First-principles data

Q: What does HSE06 give for the complex formed by a hafnium-on-lanthanum substitution and a hafnium-on-lanthanum substitution in A-type lanthanum(III) oxide (charge-state-specific ground-state geometry) (remark: depends on the cell's size; its two charges lie on unlike sites or axes; not checked against measurements)?
A: The defect level E(0/-2) − Ev, hydrostatic strain with ΔV/V₀ = +1.5% is 5.078 eV, the CTL (0/-2) referenced to the valence band edge, -2% in-plane biaxial strain on (001) is 5.293 eV, the CTL (0/-2) referenced to the valence band edge, +2% in-plane biaxial strain on (001) is 4.832 eV and the ε(0/-2) − E_VBM for the lowest-energy orientation under [100] uniaxial stress at -1% strain is 5.107 eV.

Q: What does HSE06 give for the complex formed by a titanium-on-zirconium substitution and a nitrogen-on-oxygen substitution in monoclinic zirconium oxide (space group P21/c, no. 14) (charge-state-specific ground-state geometry) (remark: the supercell may bias an open shell's anisotropy; a charge isn't stable at this strain; not checked against measurements)?
A: The defect level E(+3/+2) − Ev, hydrostatic strain with ΔV/V₀ = +1.5% is 2.042 eV and the CTL (+3/+2) referenced to the valence band edge, +2% in-plane biaxial strain on (001) is 2.100 eV.